{"formula": "TaIrGe (tantalum iridium germanide)", "sg": "P-43m", "xc": "r²SCAN+SOC", "N(E) within ~0.4 eV of E_F [states/eV per atom]": 0.358, "relative energy E_rel (reference: F-43m ordering) [meV/atom]": 307.7}
{"formula": "Re-Pt-Cu compound Re3Pt12Cu", "sg": "P4/mmm", "xc": "PBEsol+SOC", "N(E) within ~0.4 eV of E_F [states/eV per atom]": 1.096}
{"formula": "LuLa3O (lutetium lanthanum oxide)", "sg": "Pm-3m", "xc": "DFT (PBEsol)", "N(E) within ~0.4 eV of E_F [states/eV per atom]": 0.919, "isotropic shear modulus μ (Hill approximation) [GPa]": 33.88, "modulus of elasticity (Hill average) [GPa]": 85.59, "largest normal-mode wavenumber at the simulation cell's Brillouin-zone center [cm-1]": 345.7, "VRH Poisson's ratio": 0.263, "isotropic aggregate V_P [km s⁻¹]": 3.688}
{"formula": "PtIn2", "sg": "I4/mcm", "xc": "hybrid DFT (HSE06)", "N(E) within ~0.4 eV of E_F [states/eV per atom]": 0.339}
{"formula": "Zr-Os-Co compound Zr2OsCo", "sg": "R-3m", "case": "under biaxial strain of +3% in the (110) plane, other dimensions fixed", "xc": "hybrid DFT (HSE06)", "remark": "not the ground state", "N(E) within ~0.4 eV of E_F [states/eV per atom]": 0.421, "largest atomic spin magnetic moment [μ_B]": 1.925, "strain energy [meV/atom]": 36.16, "mean in-plane stress (negative in compression) [GPa]": 10.38}
{"formula": "FeAlO4 (iron aluminum oxide)", "sg": "P2_1/c", "case": "fixed RuAlO4 cell", "xc": "DFT (r2SCAN)", "N(E) within ~0.4 eV of E_F [states/eV per atom]": 0.182, "near-E_F spin polarization [%]": -21.12, "largest atomic spin magnetic moment [μ_B]": 2.483}
{"formula": "LaSc3Co4Ge2Si2", "sg": "I4mm", "xc": "hybrid DFT (HSE06)", "N(E) within ~0.4 eV of E_F [states/eV per atom]": 0.309}
{"formula": "Fe7SnAl4", "sg": "P-3m1", "xc": "DFT (r2SCAN)", "N(E) within ~0.4 eV of E_F [states/eV per atom]": 0.628, "near-E_F spin polarization [%]": -53.40, "largest atomic spin magnetic moment [μ_B]": 2.698}
{"formula": "La2SbTe", "sg": "Fd-3m", "xc": "DFT (PBEsol)", "N(E) within ~0.4 eV of E_F [states/eV per atom]": 0.462}
{"formula": "VCoSi (vanadium cobalt silicide)", "sg": "Pnma", "case": "[100], [010] shear strain component = +5.4%", "xc": "LAK", "N(E) within ~0.4 eV of E_F [states/eV per atom]": 0.568}
{"formula": "ZrCrSi4C6", "sg": "Pmm2", "case": "-2% axial strain in the [001] direction", "xc": "SCAN", "N(E) within ~0.4 eV of E_F [states/eV per atom]": 0.132, "near-E_F spin polarization [%]": 61.26, "largest atomic spin magnetic moment [μ_B]": 2.085}
{"formula": "SnWS4", "sg": "Pmma", "xc": "WC", "remark": "doubtful: the cells may differ in a second way, such as a distortion that only some of them made, so their differences needn't come from the stated change", "N(E) within ~0.4 eV of E_F [states/eV per atom]": 0.337}
{"formula": "NbRu5CoAl5", "sg": "I-4m2", "case": "at 9 GPa", "xc": "HSE12s", "N(E) within ~0.4 eV of E_F [states/eV per atom]": 0.307}
{"formula": "ordered ZrSe1.2Te0.8", "sg": "P-3m1", "xc": "hybrid DFT (HSE06)", "N(E) within ~0.4 eV of E_F [states/eV per atom]": 0.178}
{"formula": "CrTi5ZrN7 (chromium titanium zirconium nitride)", "sg": "R3m", "xc": "DFT (PBEsol)", "N(E) within ~0.4 eV of E_F [states/eV per atom]": 0.402, "near-E_F spin polarization [%]": 1.21, "largest atomic spin magnetic moment [μ_B]": 1.944}
{"formula": "NbWZr2S8 (niobium tungsten zirconium sulfide)", "sg": "P3m1", "case": "under an applied pressure of 1.5 GPa", "xc": "rVV10", "N(E) within ~0.4 eV of E_F [states/eV per atom]": 0.359}